Computed values

DD-PBE0 predicts that YBiO₂I₂ (space group P4mm) ((001)-plane biaxial strain: +3%) has a calculated lowest direct bandgap of 2.996 eV. GGA-PBEsol predicts that Ta₂Nb₇ (space group C2/m) ((100)-plane biaxial strain: +1%) has an average DOS within approximately ±0.2 eV of the Fermi level of 1.447 states/eV per atom, an E_strain of 1.485 meV per atom and a direction-averaged in-plane stress σip (positive for tension) of 1.264 GPa.